Calculated properties

TaOsAl (space group P4/nmm)
functional: r²SCAN, Reuss's bound at 300 K
Reuss bulk modulus at 300 K by r2SCAN: 233.2 GPa

K₄Au₂O (space group I4/mmm)
functional: r²SCAN, Reuss's bound at 300 K
Reuss bulk modulus at 300 K by r2SCAN: 14 GPa

ScHfAl₃C₄ (space group P6₃mc)
functional: r²SCAN, Reuss's bound at 300 K
Reuss bulk modulus at 300 K by r2SCAN: 181.1 GPa

K2Sr2ThO5 (space group C2/m)
functional: r²SCAN, Reuss's bound at 300 K
Reuss bulk modulus at 300 K by r2SCAN: 68.3 GPa

B3 BeSe
functional: r²SCAN, Reuss's bound at 300 K
Reuss bulk modulus at 300 K by r2SCAN: 76.7 GPa
experiment: bulk modulus = 92 GPa (zincblende)

NdBO₃ (space group Pnma)
functional: r²SCAN, Reuss's bound at 300 K
Reuss bulk modulus at 300 K by r2SCAN: 113.7 GPa

Tm₂Ir₅B₄ (space group Fmmm)
functional: r²SCAN, Reuss's bound at 300 K
Reuss bulk modulus at 300 K by r2SCAN: 227.1 GPa

Os₂TiAl (space group Fm3̄m)
functional: r²SCAN, Reuss's bound at 300 K
Reuss bulk modulus at 300 K by r2SCAN: 254 GPa

TaOsSb (space group F4̄3m)
functional: r²SCAN, Reuss's bound at 300 K
Reuss bulk modulus at 300 K by r2SCAN: 201 GPa

KTeOF₃ (space group P4₂/n)
functional: r²SCAN, Reuss's bound at 300 K
Reuss bulk modulus at 300 K by r2SCAN: 20.6 GPa

half-Heusler HfIrSb
functional: r²SCAN, Reuss's bound at 300 K
Reuss bulk modulus at 300 K by r2SCAN: 165 GPa

DyPt₃Ga₂ (space group P6₃/mmc)
functional: r²SCAN, Reuss's bound at 300 K
Reuss bulk modulus at 300 K by r2SCAN: 145.2 GPa

Ti₂BC (space group P3̄m1)
functional: r²SCAN, Reuss's bound at 300 K
Reuss bulk modulus at 300 K by r2SCAN: 178 GPa

NaLaS₂ (space group I4₁/amd)
functional: r²SCAN, Reuss's bound at 300 K
Reuss bulk modulus at 300 K by r2SCAN: 37.8 GPa

rock-salt NbC (space group Fm-3m)
functional: r²SCAN, Reuss's bound at 300 K
Reuss bulk modulus at 300 K by r2SCAN: 301 GPa
experiment: bulk modulus = 320 GPa (298 K, isothermal)

Li₆Nd(BO₃)₃ (space group P2₁/c)
functional: r²SCAN, Reuss's bound at 300 K
Reuss bulk modulus at 300 K by r2SCAN: 72.4 GPa

LaB₂C₂ (space group P4/mbm)
functional: r²SCAN, Reuss's bound at 300 K
Reuss bulk modulus at 300 K by r2SCAN: 150 GPa

KMgBS₃ (space group P2₁3)
functional: r²SCAN, Reuss's bound at 300 K
Reuss bulk modulus at 300 K by r2SCAN: 26.7 GPa

Fe5Co4Si3 (space group P3m1)
functional: r²SCAN, Reuss's bound at 300 K
Reuss bulk modulus at 300 K by r2SCAN: 220.4 GPa

LiNi₂Ga₃ (space group P3̄m1)
functional: r²SCAN, Reuss's bound at 300 K
Reuss bulk modulus at 300 K by r2SCAN: 115.5 GPa

TmRh₄B₄ (space group P4₂/nmc)
functional: r²SCAN, Reuss's bound at 300 K
Reuss bulk modulus at 300 K by r2SCAN: 237.4 GPa

Zr₅Ir₃N (space group P6₃/mcm)
functional: r²SCAN, Reuss's bound at 300 K
Reuss bulk modulus at 300 K by r2SCAN: 184.1 GPa

LaBN₂ (space group R3̄m)
functional: r²SCAN, Reuss's bound at 300 K
Reuss bulk modulus at 300 K by r2SCAN: 102 GPa

AlWO₄ (space group C2/m)
functional: r²SCAN, Reuss's bound at 300 K
Reuss bulk modulus at 300 K by r2SCAN: 255.6 GPa

TmNiSn (space group Pnma)
functional: r²SCAN, Reuss's bound at 300 K
Reuss bulk modulus at 300 K by r2SCAN: 97.2 GPa

DyOsB₂ (space group Pnma)
functional: r²SCAN, Reuss's bound at 300 K
Reuss bulk modulus at 300 K by r2SCAN: 210.7 GPa

Ca₃ErGa₂ (space group Pmc2₁)
functional: r²SCAN, Reuss's bound at 300 K
Reuss bulk modulus at 300 K by r2SCAN: 31.7 GPa

NiSi2P3 (space group Imm2)
functional: r²SCAN, Reuss's bound at 300 K
Reuss bulk modulus at 300 K by r2SCAN: 112 GPa

ThSe2 (space group Fm-3m)
functional: r²SCAN, Reuss's bound at 300 K
Reuss bulk modulus at 300 K by r2SCAN: 77 GPa

PtAlGe (space group F4̄3m)
functional: r²SCAN, Reuss's bound at 300 K
Reuss bulk modulus at 300 K by r2SCAN: 131.6 GPa

Li₂Si₂O₅ (space group Ccc2)
functional: r²SCAN, Reuss's bound at 300 K
Reuss bulk modulus at 300 K by r2SCAN: 77 GPa

Tm₃ScNi₈Sn₄ (space group Pmm2)
functional: r²SCAN, Reuss's bound at 300 K
Reuss bulk modulus at 300 K by r2SCAN: 113.9 GPa